Simulation summary

Formula	Symmetry	Functional	Result
tetragonal SnCrBiO<sub>6</sub>	P4<sub>2</sub>nm	r2SCAN+U	Curie–Weiss temperature -29 K
tetragonal HgCuF<sub>4</sub>	I4/mcm	r2SCAN+U	maximum local spin magnetic moment μ<sub>spin</sub> within a sphere 0.79 μB; ΔE (lowest non-altermagnetic order minus lowest altermagnetic order) -1.1 meV per magnetic atom
monoclinic Sr<sub>4</sub>P<sub>2</sub>BrCl	P2/m	r2SCAN+rVV10	pressure derivative of the band gap -91.1 meV/GPa; theoretical bandgap volume deformation potential α<sub>V</sub> 3.14 eV; theoretical volume deformation potential of the minimum direct band gap 3.14 eV; bulk modulus (K) 34.5 GPa
monoclinic CoCa<sub>2</sub>BaF<sub>8</sub>	P2/m	r2SCAN+U	spacing between the uppermost valence band and the next one of like spin 0.08 eV
rhombohedral Ag<sub>3</sub>GdTe<sub>3</sub>	R-3	r2SCAN+rVV10	magnetization M 0.00 Bohr magnetons per atom
orthorhombic CoMgO<sub>3</sub>	Pnma	r2SCAN+U	mean net atomic charge of Mg from Bader analysis 1.77 e; mean net atomic charge of Co from Bader analysis 1.67 e; mean net atomic charge of O from Bader analysis -1.15 e
tetragonal Ga<sub>3</sub>Pt<sub>4</sub>ZrSr<sub>2</sub>	P-4m2	DFT-r2SCAN	11 component of the elastic stiffness tensor in Voigt notation 108 GPa; 12 component of the elastic stiffness tensor in Voigt notation 67.2 GPa; 13 component of the elastic stiffness tensor in Voigt notation 97.9 GPa; 33 component of the elastic stiffness tensor in Voigt notation 162 GPa; 44 component of the elastic stiffness tensor in Voigt notation 42.6 GPa; 66 component of the elastic stiffness tensor in Voigt notation 6.5 GPa
monoclinic Al<sub>2</sub>Pd<sub>8</sub>Te	C2/m	DFT-r2SCAN	principal EFG component V<sub>zz</sub> at the Al site 0.62 ×10²¹ V/m²; EFG asymmetry parameter η at the Al site 0.21; unsigned quadrupole coupling constant (QCC) of Al 2.20 MHz; highest nuclear quadrupole resonance frequency of aluminum 0.654 MHz; principal EFG component V<sub>zz</sub> at the Te site 6.01 ×10²¹ V/m²; EFG asymmetry parameter η at the Te site 0.65
tetragonal InPd<sub>5</sub>As	P4/mmm	DFT-r2SCAN	D(E<sub>F</sub>) 0.15 per eV per atom
Ba2LaNbO6	Pn-3	DFT-r2SCAN	energy above the hull (EAH) 12 meV per atom; E<sub>coh</sub> per atom 6.43 eV per atom; calculated density 6.14 g/cm3
AlVO3	P1	DFT-HSE06	largest sphere-integrated V moment magnitude 1.48 μB
LaNi2Ga2	P4/nmm	DFT-r2SCAN	theoretical band gap E<sub>g</sub> 0.00 eV
hexagonal AuAgLa	P-6m2	DFT-r2SCAN	spectral width of the hyperbolic regime 0.00 eV; average interband contribution to Im(ε) in the 800–2500 nm range 39
monoclinic Zr<sub>4</sub>CaO<sub>9</sub>	C2/m	DFT-r2SCAN	energy offset between the first and second valence bands 0.06 eV
Na4Y3BiO8	R-3m	r2SCAN shifted to the HSE06 gap	refractive index extrapolated to infinite wavelength 1.94; high-frequency relative permittivity 3.78; n at 589 nm 1.99; zero-frequency electronic birefringence Δn(0) 0.115; birefringence at 589 nm 0.121; Abbe no. 27
CaNiCu2	R-3m	DFT-r2SCAN	Drude plasma frequency 4.03 eV; rms band velocity at the Fermi level 4.70 ×10⁵ m/s; figure of merit ρ<sub>0λ</sub> 15.2 ×10⁻¹⁶ Ω m²; lowest Drude plasma frequency 3.87 eV; highest plasma frequency ω<sub>p</sub> in any direction 4.10 eV; best-axis ρλ 14.6 ×10⁻¹⁶ Ω m²
orthorhombic Be<sub>3</sub>Rb<sub>2</sub>S<sub>4</sub>	Ibam	r2SCAN shifted to the HSE06 gap	refractive index n<sub>a</sub> at 589 nm 2.09; refractive index along the b axis at 589 nm 2.09; n<sub>c</sub>(589 nm) 2.05
tetragonal InPt<sub>3</sub>La<sub>2</sub>Ge<sub>4</sub>	P-4m2	DFT-r2SCAN	bulk modulus 117 GPa
BaGa2O4	P63	DFT-r2SCAN	11 component of the elastic stiffness tensor in Voigt notation 136 GPa; 12 component of the elastic stiffness tensor in Voigt notation 71.0 GPa; 13 component of the elastic stiffness tensor in Voigt notation 48.8 GPa; 33 component of the elastic stiffness tensor in Voigt notation 119 GPa; 44 component of the elastic stiffness tensor in Voigt notation 37.8 GPa
monoclinic Pt<sub>2</sub>Ca<sub>2</sub>P	C2/c	DFT-r2SCAN	elastic shear modulus 33.3 GPa; E-modulus 88.5 GPa; negative ratio of transverse to axial strain 0.33; calculated density 8.34 g/cm3; bulk modulus (K) 84.5 GPa; universal anisotropy factor A<sub>U</sub> 0.99
hexagonal Rh<sub>6</sub>ScGe<sub>4</sub>	P-6m2	DFT-r2SCAN	principal EFG component V<sub>zz</sub> at the Sc site -1.75 ×10²¹ V/m²; EFG asymmetry parameter η at the Sc site 0.00; unsigned quadrupole coupling constant (QCC) of Sc 9.34 MHz; highest nuclear quadrupole resonance frequency of scandium 2.00 MHz
tetragonal AuCoY<sub>2</sub>	P4/mmm	DFT-r2SCAN	cell volume per atom 21.3 A^3/atom
LaMgIn3	I-4m2	DFT-r2SCAN	R(450 nm) 57 %; R(550 nm) 58 %; R(633 nm) 57 %; R(650 nm) 57 %
rhombohedral C<sub>12</sub>H<sub>36</sub>I<sub>4</sub>O<sub>6</sub>S<sub>6</sub>Zn	R-3	r2SCAN+rVV10	ΔH<sub>f</sub> -0.33 eV per atom